Calculated properties

With GGA-PBEsol, we obtain for Ni substituting for Fe in W2FeB2 (P4/mbm) (1 in 6) a substitution energy E_sub of 0.12 eV.